DFT results

| Formula | Space group | System | Functional | Remark | Result |
|---|---|---|---|---|---|
| ScInGa2O6 | Cm | - | MACE-MPA-0 (machine-learned potential) | doubtful: it relaxed to a cell whose proportions differ from the given one's by over 8% | atomic volume 12.4 A^3/atom |
| NbSSe | - | 2D slab, uniaxial strain of +1.5% in the sheet plane, transverse to the shortest primitive vector, no Poisson relaxation | PBE | doubtful | work function φ 5.65 eV |